Computed values

Y5ScCu4(110) slab (space group P4/mmm, no. 123), 9.7 Å film
functional: HSE06 hybrid DFT
work function Φ: 3.09 eV

Ti2RuZn (space group P4/mmm), neutral Zn vacancy, 32-atom cell, from the pure elements
functional: HSE06 hybrid DFT
remark: doubtful: it includes the strain energy of another functional's geometry
energy of formation: 2.10 eV

BaVNiP2 (space group I-4m2), (100) surface, 5.8 Å film
functional: DFT (PBEsol)
mean nearest-neighbor separation: 2.442 angstrom
shortest interatomic distance: 2.177 angstrom

FeCo6Ga5 (space group Cmmm, no. 65)
functional: DFT (PBEsol)
minimum optical phonon frequency ω_min at the Γ point (imaginary modes negative): 102.7 1/cm

ScZrGa4 (space group Imm2, no. 44)
functional: rev-vdW-DF2
DOS within ~0.4 eV of EF: 0.417 states/eV per atom

Ta7Cr6, (10-11)-oriented film, about 8 Å thick, with Fe for the outermost Cr
functional: WC
work function Φ: 3.79 eV

ZrTaCo4 (space group F-43m, no. 216)
functional: r2SCAN meta-GGA
remark: doubtful
V/N: 13.4 Å^3/atom

chalcopyrite AgAlS2, In-on-Ag substitution, 1 in 8
functional: BEEF-vdW
ΔE_sub: 0.78 eV